{"formula": "diamond-cubic Ge", "sg": "Fd-3m", "case": "Sb on Ge's site next to a vacancy of Ge, at the measured lattice, charge -2, spin 1/2, about Cs symmetry, nucleus: Sb with 3 Ge at 2.64 to 2.65 Å, part of the defect, 3.37 Å from the atom with the most spin", "xc": "HSE06", "remark": "probably depends on the cell's size", "e²qQ/h for ¹²¹Sb [MHz]": 171, "ηQ": 0.22, "Voronoi spin population of the atom [electrons]": 0.006, "s-projected spin magnetization within the atom's PAW sphere [electrons]": -0.001, "net p-electron spin within the atom's projector augmented-wave sphere [electrons]": -0.003, "d-orbital spin population in the atom's PAW sphere [electrons]": 0.004}
{"formula": "w-AlN", "case": "Sb-for-N substitution (Sb(N)), charge +1, spin 1/2, about C3v symmetry, nucleus: Sb with 4 Al at 2.39 to 2.55 Å, part of the defect and with the most spin", "xc": "DD-PBE0 on HSE06 geometries", "e²qQ/h for ¹²¹Sb [MHz]": -846, "Voronoi spin population of the atom [electrons]": 0.442}